First-principles data

formula & system & method & remark & result \\
\hline
bare (010)-oriented β-Ga2O3 surface & Si atom (in SiH3; bonded to 3 H, and to O of the surface) of reacted SiH4 (split into SiH3 (on O) and H (on Ga)), 0.73 nm⁻² coverage & HSE06 ΔSCF on r²SCAN+rVV10 geometries & not checked against measurements; the surface is metastable, as it has a lower form; other products may be lower & Si 2p3/2 binding energy shift relative to Si bonded to 4 H in gas-phase SiH4 0.08 eV \\
wurtzite CuI, 180° domain wall, (10-10) wall plane & IDB* zigzag inversion domain boundary, +3% biaxial strain perpendicular to the c axis & r²SCAN+rVV10 & not checked against measurements; the functionals may have ended in unlike forms of the wall & domain wall formation energy (DWE) 34.6 mJ/m² \\